Within r²SCAN+rVV10//rev-vdW-DF2, BH3* on Mo(110) at an acac precoverage of 2.3 nm⁻² (1.75 nm² cell, acac: acetylacetonate) (remark: the same calculation in rev-vdW-DF2 missed its lab check on clean surfaces; the layer has a lower arrangement that the search missed; the clean surface's cell may differ in width) is found to have a change in adsorption energy from the clean surface (positive if weaker) of -0.04 eV.
Ir(CH2CHCH) on the Si-terminated IrSi(011) surface (axes b < a < c) with a precoverage of 15.3 Si per nm² (surface cell area 1.57 nm²) was studied in r²SCAN+rVV10//rev-vdW-DF2 (remark: the same calculation in rev-vdW-DF2 missed its lab check on clean surfaces; the surface itself rearranges; the layer is metastable; it binds differently on the clean surface), where its change in adsorption energy from the clean surface (positive if weaker) equals -1.83 eV.
Within RPBE//rev-vdW-DF2, AlH3(N(CH3)3) adsorbed on Al-terminated Al3Ta(110) precovered with 8.6 CH3O per nm² (1.4 nm² cell) (remark: the same calculation in rev-vdW-DF2 missed its lab check on clean surfaces; an adsorbed state may be short-lived; it may split as it lands; the layer has a lower arrangement that the search missed; it binds differently on the clean surface) is found to have a change in adsorption energy from the clean surface (positive if weaker) of 0.93 eV.
Within r²SCAN+rVV10//rev-vdW-DF2, HCO* on dmbd-precovered Ru(10-15) (1.2 dmbd/nm²) (1.69 nm² cell, dmbd: 2,3-dimethylbutadiene) (remark: the same calculation in rev-vdW-DF2 missed its lab check on clean surfaces; the clean surface's cell may differ in width) is found to have a change in adsorption energy from the clean surface (positive if weaker) of -0.06 eV.
Within RPBE//rev-vdW-DF2, H2O2 adsorbed on Ir(111) precovered with 3.1 acac per nm² (1.61 nm² cell, acac: acetylacetonate) (remark: the same calculation in rev-vdW-DF2 missed its lab check on clean surfaces; the layer has a lower arrangement that the search missed; the search may have missed a lower arrangement of the layer; the clean surface's cell may differ in width; it binds differently on the clean surface) is found to have a change in adsorption energy from the clean surface (positive if weaker) of 0.12 eV.
Within rev-vdW-DF2, Mo(CO)6* on CH3-precovered Si-terminated t-MoSi2(112) (4.8 CH3 per nm²) (surface cell area 1.65 nm²) (remark: this method missed its lab check on clean surfaces; an adsorbed state may be short-lived; it binds differently on the clean surface) is found to have a change in adsorption energy from the clean surface (positive if weaker) of 0.21 eV.
SiH2I2 adsorbed on Ni-terminated δ-Ni2Si(100) (axes b < a < c) precovered with 2.9 CH2CHCH2 per nm² (surface cell area 1.05 nm²) was studied in RPBE//rev-vdW-DF2 (remark: the same calculation in rev-vdW-DF2 missed its lab check on clean surfaces; the layer rearranges into a higher form than its reference, and a lower one may exist; it may split as it lands; an adsorbate has partly split; an adsorbed state may be short-lived), where its change in adsorption energy from the clean surface (positive if weaker) equals 1.30 eV.
SiHCl3 on the Si-terminated CoSi2(111) surface bearing 3.4 acetylacetonate ligands per nm² (1.49 nm² cell, acac: acetylacetonate) was studied in r²SCAN+rVV10//rev-vdW-DF2 (remark: the same calculation in rev-vdW-DF2 missed its lab check on clean surfaces; the layer rearranges into a lower form than its reference; the layer has a lower arrangement that the search missed; the clean surface's cell may differ in width), where its change in adsorption energy from the clean surface (positive if weaker) equals 0.06 eV.
Within optB88-vdW//rev-vdW-DF2, AlCl3 adsorbed on Al-terminated γ-TiAl(110) precovered with 4.4 N(CH3)2 per nm² (surface cell area 1.37 nm²) (remark: the same calculation in rev-vdW-DF2 missed its lab check on clean surfaces; the surface itself rearranges; the layer rearranges into a higher form than its reference, and a lower one may exist; it binds differently on the clean surface) is found to have a change in adsorption energy from the clean surface (positive if weaker) of 0.84 eV.
AlH(CH3)2* on acac-precovered NiAl(110) (mixed Al–Ni termination, 2.4 acac ligands/nm²) (1.64 nm² cell, acac: acetylacetonate) was studied in r²SCAN+rVV10//rev-vdW-DF2 (remark: the same calculation in rev-vdW-DF2 missed its lab check on clean surfaces; an adsorbed state may be short-lived; the clean surface's cell may differ in width), where its change in adsorption energy from the clean surface (positive if weaker) equals 0.20 eV.
Within rev-vdW-DF2, RhCl(CO) on MnP-type RhSi(011) (axes b < a < c), Si termination, precovered with 3.8 Cl per nm² (surface cell area 1.58 nm²) (remark: this method missed its lab check on clean surfaces; an adsorbed state may be short-lived) is found to have a change in adsorption energy from the clean surface (positive if weaker) of 0.14 eV.
C* on Cl-precovered, Si-terminated tetragonal WSi2(112) (4.8 Cl/nm²) (surface cell area 1.24 nm²) was studied in r²SCAN+rVV10//rev-vdW-DF2 (remark: the same calculation in rev-vdW-DF2 missed its lab check on clean surfaces; the surface itself rearranges), where its change in adsorption energy from the clean surface (positive if weaker) equals 0.16 eV.
Within rev-vdW-DF2, CoCl adsorbed on Al/Co-terminated CoAl(110) precovered with 3.3 CH3CH(CH2)CH3 per nm² (0.91 nm² cell) (remark: this method missed its lab check on clean surfaces; the program warned about an electronic state) is found to have a change in adsorption energy from the clean surface (positive if weaker) of -0.34 eV.
Within rev-vdW-DF2, the TiBr4 adsorbate on a C54-type TiSi2(111) slab with Si termination and 3.7 preadsorbed N(CH3)2 per nm² (surface cell area 1.36 nm²) (remark: this method missed its lab check on clean surfaces; an adsorbed state may be short-lived; it binds differently on the clean surface) is found to have a change in adsorption energy from the clean surface (positive if weaker) of 0.28 eV.
Ni(dmap)2 adsorbed on Ni/Si-terminated NiSi(111) precovered with 7.8 Ni per nm² (1.54 nm² cell, dmap: 1-dimethylamino-2-propoxide) was studied in rev-vdW-DF2 (remark: this method missed its lab check on clean surfaces; an adsorbed state may be short-lived; the clean surface was searched harder than the layer; it binds differently on the clean surface), where its change in adsorption energy from the clean surface (positive if weaker) equals 1.46 eV.
Within rev-vdW-DF2, Al(CH3)2* on Al-terminated θ-CuAl2(001) with 6.8 I* per nm² already present (surface cell area 1.46 nm²) (remark: this method missed its lab check on clean surfaces; it binds differently on the clean surface) is found to have a change in adsorption energy from the clean surface (positive if weaker) of -0.32 eV.
SiH3SiH2SiH2 adsorbed on the CH3-precovered Si-terminated TaSi2(10-12) surface (7.9 CH3/nm²) (surface cell area 1.53 nm²) was studied in optB88-vdW//rev-vdW-DF2 (remark: the same calculation in rev-vdW-DF2 missed its lab check on clean surfaces; the surface itself rearranges; the layer rearranges into a higher form than its reference, and a lower one may exist; an adsorbed state may be short-lived; the layer has a lower arrangement that the search missed), where its change in adsorption energy from the clean surface (positive if weaker) equals 1.39 eV.
Al(CH3)2Cl adsorbed on an aluminum-terminated Al3Ti(110) slab precovered with 10.0 chlorine atoms per nm² (surface cell area 1.4 nm²) was studied in r²SCAN+rVV10//rev-vdW-DF2 (remark: the same calculation in rev-vdW-DF2 missed its lab check on clean surfaces; the surface itself rearranges; the layer rearranges into a lower form than its reference; an adsorbed state may be short-lived; an adsorbate has partly split; may include a further rebuilding of the surface), where its change in adsorption energy from the clean surface (positive if weaker) equals 3.63 eV.
Within optB88-vdW//rev-vdW-DF2, NH3 adsorbed on Rh(111) precovered with 1.3 hfac per nm² (1.57 nm² cell, hfac: hexafluoroacetylacetonate) (remark: the same calculation in rev-vdW-DF2 missed its lab check on clean surfaces; the clean surface's cell may differ in width) is found to have a change in adsorption energy from the clean surface (positive if weaker) of -0.55 eV.
SiHCl3(ads) on (Co,Si)-terminated CoSi(100) with Cl preadsorbed at 8.5 nm⁻² (surface cell area 1.17 nm²) was studied in rev-vdW-DF2 (remark: this method missed its lab check on clean surfaces; the surface itself rearranges; a pose with a barely broken bond is lower; an adsorbed state may be short-lived; it may split as it lands; it binds differently on the clean surface), where its change in adsorption energy from the clean surface (positive if weaker) equals 0.84 eV.
Within r²SCAN+rVV10//rev-vdW-DF2, SiHCl3 adsorbed on Si-terminated NbSi2(10-12) precovered with 3.9 N(CH3)2 per nm² (1.53 nm² cell) (remark: the same calculation in rev-vdW-DF2 missed its lab check on clean surfaces; an adsorbed state may be short-lived) is found to have a change in adsorption energy from the clean surface (positive if weaker) of -0.02 eV.
AlH(CH3)2 adsorbed on Al/Sc-terminated Al3Sc(111) precovered with 2.5 (MeCp) per nm² (surface cell area 2.03 nm²) was studied in optB88-vdW//rev-vdW-DF2 (remark: the same calculation in rev-vdW-DF2 missed its lab check on clean surfaces; the surface itself rearranges; the layer rearranges into a higher form than its reference, and a lower one may exist; an adsorbed state may be short-lived; may include a further rebuilding of the surface; the clean surface's cell may differ in width), where its change in adsorption energy from the clean surface (positive if weaker) equals 0.33 eV.